Computed values

HSE06 predicts that the Y_Sn defect in tetragonal rutile SnO₂ (charge +1, spin 1, about C2v symmetry, nucleus: O with 2 Sn at 2.04 Å and 1 Y at 2.18 Å, 3.01 Å from the atom with the most spin, mean of 2 alike) has a ¹⁷O A-tensor eigenvalue of smallest magnitude of 0.33 MHz, a principal component of A(¹⁷O) with the second-largest magnitude of -1.57 MHz, a largest-magnitude principal value of the ¹⁷O hyperfine tensor of -6.35 MHz and a core contribution to the ¹⁷O Fermi contact term of 2.19 MHz.
r²SCAN gives Ge diffusing along the Cu(111)/TiN(111) CSL interface (Ti termination) (coincidence-site match of 4:3 surface cells, θ = 30°, TiN strain -2.4%, -2.4%) (remark: this method missed its lab check; an idealized interface; may depend on the cell's width) a minimum activation energy over directions, referenced to bulk diffusion of -0.32 eV and an effective boundary activation energy with segregation, Q_gb + E_seg, minus the bulk activation energy (lowest-Q direction) of -0.89 eV.
PBEsol on HSE06 geometries predicts that a Ga_Zr-Ti_Zr pair in monoclinic ZrO₂ (charge 0, spin 1/2, about C1 symmetry, nucleus: Zr with 7 O at 2.05 to 2.23 Å, 2.15 Å from the atom with the most spin) (remark: hardly checked against measurements for such a metal; a lower, rearranged state exists; the isotropic part lacks core polarization) has a Zr-91 spin-dipolar hyperfine constant A_dip (A∥ = A_iso + 2A_dip) of -0.17 MHz.
TASK on r2SCAN geometries gives MgZnO₂, Pmc2₁ phase, with 12.5% of Mg replaced by Ce (2.6 × 10^21 cm^-3) (non-SOC calculation, ordered alloy host at its undoped r2SCAN lattice constants, periodic neutral impurity array) (remark: not checked against measurements) a mean energy of the second-lowest majority-spin Ce f level in the conduction band (above the valence band edge) of 5.78 eV, a bottom of the second-lowest majority-spin Ce f level in the conduction band (above the valence band edge) of 5.39 eV, a top of the second-lowest majority-spin Ce f level in the conduction band (above the valence band edge) of 7.02 eV, a filling of the second-lowest majority-spin Ce f level in the conduction band of 0.0 % and a share on Ce of the second-lowest majority-spin Ce f level in the conduction band of 91 %.